First-principles data

compound	symmetry	method	remark	result
PoSe3	Im-3m	optPBE-vdW	doubtful: the k-mesh, or the interpolation on it, may be too coarse	density of states within about 0.4 eV of the Fermi level 0.496 states/eV per atom
MgPt2Ga	P63/mmc	r2SCAN+SOC	-	density of states within about 0.4 eV of the Fermi level 0.387 states/eV per atom
Sc5SiS5	C2/m	BEEF-vdW	-	density of states within about 0.4 eV of the Fermi level 0.233 states/eV per atom
RuCo	R-3m	r²SCAN	-	density of states within about 0.4 eV of the Fermi level 1.040 states/eV per atom; spin polarisation near the Fermi level -16.72 %; largest spin moment on one atom 2.045 μB